Computed values

Formula & Space group & Case & Functional & Remark & Result & expt. \\
\hline
triclinic TaW$_{3}$S$_{5}$Se$_{3}$ & P1, triclinic & - & r²SCAN+D3(BJ) & - & a-axis lattice constant 3.258 Å; b-axis length 5.643 Å; cell parameter along the c axis 12.96 Å & - \\
tetragonal CaAuBi$_{2}$ & I4/mmm, tetragonal & (100)-oriented surface, 7.0 Å film & HSE & doubtful: it includes the strain energy of another functional's geometry & surface energy per unit area 0.52 J m-2 & - \\
Mn5ZnGa2 & I4/mmm & (100) surface, 3.8 Å film & HSE12 & doubtful: the cells may be in different spin or electronic states, so their differences needn't come from the stated change & net spin moment 2.00 μB per atom & - \\
orthorhombic TiNbGaAl & Pmmm, orthorhombic & zirconium incorporated on the titanium sublattice, 1 in 8 & HSE & - & substitution energy E$_{sub}$ 0.23 eV & - \\
FeSbSe & P21/c & - & r²SCAN & - & a-axis lattice constant 6.204 Å; b-axis length 6.099 Å; cell parameter along the c axis 6.211 Å; theoretical density 7.898 g cm⁻³; mean nearest-neighbour (NN) spacing 2.398 Å; interaxial angle β in the conventional cell 113.3 degrees & density = 7.65 g/cm³ (arsenopyrite type, 298 K, X-ray density) \\
monoclinic Al$_{2}$In$_{2}$AsSb$_{3}$ & C2, monoclinic & - & MACE-MPA-0 (machine-learned potential) & - & Hill shear modulus 21.46 GPa; Hill-averaged Young's modulus 56.02 GPa; maximum phonon frequency at Γ (simulation cell) 310.5 cm^-1; ΔH$_{mix}$ relative to In$_{4}$AsSb$_{3}$ (I$\bar{4}$2m) and Al$_{4}$AsSb$_{3}$ (I$\bar{4}$2m) -0.597 meV/atom; Poisson's ratio (Hill) 0.305; empirically estimated Vickers hardness 3.241 GPa & - \\
hexagonal La$_{3}$CoGa$_{3}$Ge$_{2}$ & P$\bar{6}$2m, hexagonal & (10$\bar{1}$0)-oriented surface, 6.2 Å film & GGA-PBEsol & - & workfunction 3.28 eV & - \\
tetragonal Ti$_{2}$WRu & P4/mmm, tetragonal & - & GGA-PBEsol & - & DOS near E$_{F}$ (about ±0.4 eV) 0.810 states/eV per atom & - \\
cubic copper & Fm$\bar{3}$m, cubic & substitutional indium, 1 in 27 & r²SCAN & - & a-axis lattice constant 3.614 Å; avg. dopant–NN distance (12 neighbors) 2.614 Å; relative variation of the volume per atom 3.079 % & - \\
Cu2CdSnTe4 & I-42m & S substituting for Te, 25% S & TASK & - & calculated largest eigenvalue gap in the neighborhood of the Fermi level 0.797 eV; calculated gap between the highest occupied and lowest unoccupied levels 0.404 eV & - \\
tetragonal Sc$_{8}$SnBi$_{3}$ & I4mm, tetragonal & - & GAM & doubtful: it includes the strain energy of another functional's geometry & ΔH$_{mix}$ relative to Sc$_{2}$Sn (P4/nmm) and Sc$_{2}$Bi (P4/nmm) -9.485 meV/atom & - \\
TiHg & - & (101) film, about 14 Å thick, with Pd for the outermost Hg & PBEsol+DMFT & - & largest long-lived d-shell local moment in the paramagnetic state 0.839 Bohr magnetons; maximum instantaneous local moment of a d shell 1.861 Bohr magnetons; quasi-particle mass in units of the bare band mass 1.625 & - \\
orthorhombic ScPtAl & Pnma, orthorhombic & - & HSE & doubtful: it includes the strain energy of another functional's geometry & formation enthalpy -1.30 eV per atom & - \\
monoclinic Ba$_{2}$Sr$_{3}$Ca$_{4}$ & C2/m, monoclinic & - & MACE-MPA-0 (machine-learned potential) & - & minimum optical phonon frequency ω$_{min}$ at the Γ point (imaginary modes negative) 48.34 cm^-1 & - \\
CsCuBr3 & I4/mmm & - & r²SCAN & - & a-axis lattice constant 7.449 Å; cell parameter along the c axis 11.16 Å; theoretical density 4.677 g cm⁻³; mean nearest-neighbour (NN) spacing 2.637 Å; min. internuclear distance 2.309 Å & - \\
trigonal W$_{2}$Mo$_{4}$C$_{5}$Si & P3m1, trigonal & antimony incorporated on the silicon sublattice, 1 in 4 & r²SCAN & - & DOS near E$_{F}$ (about ±0.4 eV) 0.352 states/eV per atom & - \\
monoclinic SnGeSe$_{2}$ & P2$_{1}$/c, monoclinic & sheet, 1 layer & r²SCAN+rVV10 & - & electron effective mass 0.24 m_e & - \\
orthorhombic HfSi$_{2}$C$_{3}$ & Imm2, orthorhombic & (100)-oriented surface, 9.6 Å film & GGA-PBEsol & - & VBM depth below vacuum 4.47 eV & - \\
In2Ga3As3Sb2 & Cm & (010) surface, 8.5 Å film & GGA-PBEsol & - & calculated E$_{g}$ 0.83 eV & - \\
TiCu3 & Pmmn & (100) surface, 6.4 Å film & PET-OMAD-S (machine-learned potential) & - & surface energy per unit area 1.91 J m-2 & - \\
MgYPd & - & (001) film, about 13 Å thick (on the ordered crystal's own axes) & GGA-PBEsol & - & workfunction 3.15 eV & - \\
rhombohedral Ga$_{7}$P$_{2}$As$_{4}$Sb & R3m, rhombohedral & silicon incorporated on the gallium sublattice (site 3 of 7), 1 in 21 & r²SCAN+rVV10 & doubtful & substitution energy E$_{sub}$ 1.34 eV & - \\
RbHgF2Br & P21/m & (110) surface, 7.8 Å film & GGA-PBEsol & - & surface energy per unit area 0.10 J m-2 & - \\
rhombohedral Ti$_{3}$TaC$_{2}$N$_{2}$ & R$\bar{3}$m, rhombohedral & neutral missing titanium atom (next to 6 N), 32-atom cell & r²SCAN+SOC & - & DOS near E$_{F}$ (about ±0.4 eV) 0.278 states/eV per atom & - \\